Task: estimate the r2SCAN+rVV10 result for Ge(110):H (1 ML H on the top Ge atoms) after adsorption of 26.5 O per nm² (surface unit cell of 1.36 nm²) (remark: a rebuilt layer, which a real surface needn't reach).
Answer: broken backbonds per supercell 25

Task: estimate the r2SCAN+rVV10 result for initially bare monoclinic WO3(001), after replacing 3.7 O per nm² by 2 F each (1.08 nm² cell) (remark: a rebuilt layer, which a real surface needn't reach).
Answer: broken backbonds per supercell 1